Computed values

crystal & symmetry & case & functional & E$_{vac}$ − E$_{F}$ [eV] \\
\hline
VMnGa5 & Cmmm & (010) surface & r2SCAN & 4.57 \\
Tl2In & Cmmm & (010) surface & r2SCAN & 3.59 \\
(001)-oriented orthorhombic Ge2 Ni1 Y3 surface & Pnma, No. 62 & ISPIN = 1 & PBEsol & 3.50 \\
(131)-oriented orthorhombic Ge1 Si1 Ti1 surface & Cmcm, No. 63 & - & r2SCAN & 4.45 \\